Computed values

1. rhombohedral CaPb2Br6 (space group R-3m, rhombohedral): r2SCAN computed minimum vertical band gap 3.076 eV
2. ZnSnGePAs (space group P1): r2SCAN Debye temperature from elastic constants 321.2 K
3. triclinic Li2IrBr2Cl4 (space group P-1, triclinic): r2SCAN+D3(BJ) cell volume per atom 21 Å^3/atom
4. hexagonal Zn3S2Te (space group P63mc, hexagonal): HSE06 computed band-gap energy 1.3 eV
5. N2O (space group Pnma), at 6 GPa: GAM CBM effective mass 1.83 mₑ
6. tetragonal ordered LaP0.2Sb0.8 (space group I4/mmm, tetragonal), under biaxial strain of +2.4% in the (001) plane: PBEsol density of electronic states g(E) within roughly 0.2 eV on either side of the Fermi level 0.125 states/eV per atom, energy relative to the unstrained structure 16.66 meV atom⁻¹, average in-plane stress (tensile positive) 3.276 GPa
7. orthorhombic SnTe (space group Pnma, orthorhombic), +2.4% biaxial strain parallel to (100), zero out-of-plane strain: r2SCAN+rVV10 average distance from each atom to its closest neighbor 2.953 Å, shortest Te–X distance (X in the first shell) 2.953 Å, longest Te bond length in the first coordination shell 3.006 Å
8. tetragonal Co7Ir (space group P4/mmm, tetragonal): vdW-DF-C09 net spin moment 1.6 μB per atom
9. TiNi2Al5 (space group P2/m): MACE-MPA-0 (machine-learned potential) G_VRH 48.02 GPa, aggregate Young's modulus Y (VRH) 126.9 GPa, Poisson's ratio (Voigt–Reuss–Hill average) 0.321, isotropic aggregate V_P 6.434 km s⁻¹, polycrystalline transverse sound velocity 3.302 km s⁻¹, Debye temperature from elastic constants 455.3 K
10. trigonal In2Al4As5P (space group P3m1, trigonal): SOGGA polycrystalline transverse sound velocity 2.773 km s⁻¹, Debye temperature from elastic constants 319.8 K
11. tetragonal Hf5ScRh4 (space group P4/mmm, tetragonal): PBEsol E_f -0.7 eV per atom
12. wurtzite BP (space group P63mc, hexagonal), shear strain of +2.25% between the [1-100] and [11-20] directions: r2SCAN direction-averaged hole mass m_h (harmonic mean) 0.343 mₑ, energy relative to the unstrained structure 3.434 meV atom⁻¹, shear stress σ_s 4.201 GPa